* Hf2InC MAX phase (P63/mmc): r2SCAN+rVV10, for the best-conducting or the mean polarisation (remark: above a zero of ε1 at 1.40 eV that is too damped to count) energy of the lowest plasmon for the best-conducting or the mean polarisation 15.58 eV
* orthorhombic Sc3TiN4 (Cmmm), wavelength: 633, thickness: 10: PBEsol, for the best-conducting or the mean polarisation energy of the lowest plasmon for the best-conducting or the mean polarisation 1.48 eV
* 2H-NbS2: r2SCAN, for the best-conducting or the mean polarisation energy of the lowest plasmon for the best-conducting or the mean polarisation 0.96 eV
* tetragonal ordered Hf0.8Zr0.2C (I4/m): r2SCAN, for the best-conducting or the mean polarisation (remark: above a zero of ε1 at 0.72 eV that is too damped to count) energy of the lowest plasmon for the best-conducting or the mean polarisation 16.34 eV
* orthorhombic HfTa4B6 (Cmmm): r2SCAN, for the best-conducting or the mean polarisation (remark: above a zero of ε1 at 2.38 eV that is too damped to count) energy of the lowest plasmon for the best-conducting or the mean polarisation 23.00 eV
* tetragonal ZrNbSn (I4/mmm): r2SCAN, for the best-conducting or the mean polarisation (remark: above a zero of ε1 at 1.18 eV that is too damped to count) energy of the lowest plasmon for the best-conducting or the mean polarisation 16.61 eV
* Mg5FeRh6 (Immm): r2SCAN, for the best-conducting or the mean polarisation (remark: above a zero of ε1 at 7.41 eV that is too damped to count) energy of the lowest plasmon for the best-conducting or the mean polarisation 15.66 eV
* rhombohedral Hf2CN (R-3m): r2SCAN, for the best-conducting or the mean polarisation (remark: above a zero of ε1 at 2.31 eV that is too damped to count) energy of the lowest plasmon for the best-conducting or the mean polarisation 22.21 eV
* Fe2TiGa (Fm-3m): r2SCAN, for the best-conducting or the mean polarisation (remark: above a zero of ε1 at 1.05 eV that is too damped to count) energy of the lowest plasmon for the best-conducting or the mean polarisation 16.04 eV
* CaLaPt2P2 (P-3m1): r2SCAN, for the best-conducting or the mean polarisation (remark: above a zero of ε1 at 2.15 eV that is too damped to count) energy of the lowest plasmon for the best-conducting or the mean polarisation 14.58 eV
* G-phase Hf6Co16Ge7: r2SCAN, for the best-conducting or the mean polarisation (remark: above a zero of ε1 at 0.17 eV that is too damped to count) energy of the lowest plasmon for the best-conducting or the mean polarisation 19.07 eV
* monoclinic La4Bi3Se (P2/c): r2SCAN, for the best-conducting or the mean polarisation energy of the lowest plasmon for the best-conducting or the mean polarisation 0.84 eV